compound & symmetry & system & method & remark & result \\
\hline
perovskite BaTiO3 with 2 Nd substituting for Ba and 1 Ba vacancy per 8 formula units & - & most stable configuration found, fully relaxed, P4mm symmetry, pseudocubic a ≤ b ≤ c & PBEsol on r2SCAN+rVV10 geometries & not checked against measurements & average Born effective charge of Ti along the a axis 7.02 e; mean titanium dynamical effective charge along the b axis 7.02 e; site-averaged BEC of Ti along c 5.91 e; average Born effective charge of O along the a axis -3.26 e; mean oxygen dynamical effective charge along the b axis -3.26 e; site-averaged BEC of O along c -2.91 e \\
zinc-blende SiGe & F-43m & Nb on Si's site, an ordered alloy, charge -1, spin 1, about Td symmetry, nucleus: Nb with 4 Ge at 2.53 Å, part of the defect and with the most spin & PBEsol on HSE06 geometries & not checked against measurements & eQV_zz/h of the ⁹³Nb nucleus 0.00 MHz \\
alpha-quartz SiO2 & - & defect pair of N at the O position and an interstitial Na atom, charge -1, spin 1/2, about C1 symmetry, nucleus: Si with 4 O at 1.66 to 1.76 Å, with the most spin & PBEsol on HSE06 geometries & this charge is never the stable one; the isotropic part lacks core polarization & ²⁹Si Fermi contact term -750 MHz; ²⁹Si anisotropic hyperfine parameter b (with A∥ = a + 2b) -32.1 MHz \\
gas-phase reaction between TiBr4 and SiHCl yielding the insertion product Ti(SiHBrCl)Br3 & - & - & PBE0-D3(BJ)//ωB97X-D3(BJ) & the same calculation in ωB97M-V missed its lab check on transition metals' reaction enthalpies & enthalpy of reaction at 298 K -137.5 kJ/mol \\